With HISS, we obtain for the (10-10) MgS3Sr2 surface (P-3m1, #164) (10.5 Å slab) an ionisation energy of 5.30 eV.
With HSE06, we obtain for the (11-20) ordered Cd0.8Zn0.2Se0.4Te0.6 surface (R3m, #160) (4.4 Å slab) an ionisation energy of 6.06 eV.
Calculations on the (010) Rh2O3(II)-type gallium(III) oxide surface (5.0 Å slab) with HSE06 yield an ionisation energy of 7.55 eV.
With HSE06, we obtain for a (001) slab of HfO8Ti2V (roughly 10 angstroms thick, using the ordered phase's crystallographic axes) an ionisation energy of 7.32 eV.
With PBEsol, we obtain for the (010) surface of Sr2PbSnO6 (P21/c) (8.8 Å film) an ionisation energy of 6.05 eV.
With r2SCAN+D3(BJ)-ATM, we obtain for the (100) CdNa2O4Ti surface (I-4, #82) (12.7 Å slab) an ionisation energy of 6.09 eV.
Calculations on the (10-10) NiAs-type magnesium selenide surface (P63/mmc, #194) (10.0 Å slab) with HISS+SOC yield an ionisation energy of 6.94 eV.
With LDA, we obtain for the (100) ordered Ga0.6Al0.4As surface (I-4m2, #119) (6.0 Å slab) an ionisation energy of 5.22 eV.
With HSE06, we obtain for the (110) AlAs3In2 surface (Cmc21, #36) (12.4 Å slab) an ionisation energy of 5.55 eV.
With HSE06, we obtain for the (100) ordered Cd0.2Hg0.8Te surface (Imm2, #44) (6.9 Å slab) (remark: doubtful: the cells may differ in a second way, such as a distortion that only some of them made, so their differences needn't come from the stated change) an ionisation energy of 5.39 eV.
Calculations on the (010) facet of silver thiogallate (AgGaS2) (Pmn21, #31) (15.8 Å slab) with v2-sregTM yield an ionisation energy of 5.18 eV.
With GAM, we obtain for the (110) CaF4Mg surface (C2/c, #15) (9.6 Å slab) an ionisation energy of 7.24 eV.